Calculated properties

1. Fe3Co7 in #187: r2SCAN meta-GGA density of states within about 0.4 eV of the Fermi level 0.886 states/eV per atom, spin polarisation near the Fermi level -71.21 %, largest spin moment on one atom 2.851 μB
2. Fe3Co4Pt3Ni2 in #6, Al_Ni center (13-fold site), 1/6 substitution: DFT (PBEsol) density of states within about 0.4 eV of the Fermi level 1.019 states/eV per atom, spin polarisation near the Fermi level -40.55 %, net spin moment of the cell 50.03 μB, largest spin moment on one atom 2.780 μB
3. Sr2OBr2 in #72, N_O center, 1/6 substitution: r2SCAN meta-GGA (remark: doubtful) largest spin moment on one atom 0.799 μB
4. WCr2 in #227, Cr_W (q = 0) center, 24-atom host supercell, Cr-rich regime: optPBE-vdW formation energy 0.78 eV
5. Cd2In2O5 in #160, (11-20)-oriented surface, 3.5 Å slab: DFT-LDA calculated band gap 0.85 eV
6. In2Al2Se3S in Cm: SevenNet-0 (machine-learned potential) (remark: doubtful: the cell and its end members may not have kept one structure) energy of mixing from InAlS2 and InAlSe2 in the C2/m structure -2.144 meV/atom
7. La2ZnVO6 in #148, (11-20)-oriented surface, 11.1 Å slab: r2SCAN+D3(BJ) (remark: doubtful: it includes the strain energy of another functional's geometry) surface energy 1.32 J/m2
8. Sc4GeS2 in #11, V_Sc (q = 0) center (next to 2 Ge, 3 S and 1 Sc), 28-atom simulation cell: DFT (PBEsol) density of states within about 0.4 eV of the Fermi level 0.638 states/eV per atom